| Crystal | Case | Functional | Remark | E_a(from adsorbed state, 250 °C) in the Arrhenius rate law [eV] | log10 of the attempt frequency for reaction from the adsorbed state in s⁻¹ at 250 °C | log10 of the forward rate constant from the adsorbed state (s⁻¹) at 250 °C | log k_b (base 10, backward reaction, s⁻¹) at 250 °C | log10(r_fwd / s⁻¹) per site at 250 °C, reverse reaction neglected |
|---|---|---|---|---|---|---|---|---|
| Mo(110)-(2×1)-O (0.5 ML, threefold hollow sites) | reaction [C4H9S]* + HfCl4 → Cl* + [C4H9S]HfCl3* at a full inhibitor layer of butanethiol (bound by BuSH → C4H9S* + ½ H2; 5.0 per nm²), less one molecule per cell,, 10 Pa gas pressure, 1.82 nm² cell | transition-state theory on r2SCAN+rVV10 | not checked against measurements; from a constrained structure, not a true saddle; the reference layer relaxed to a lower form; the top may be a constrained point on the way into the layer; with estimated vibrations | 0.34 | 12.1 | 8.8 | -1.5 | -0.4 |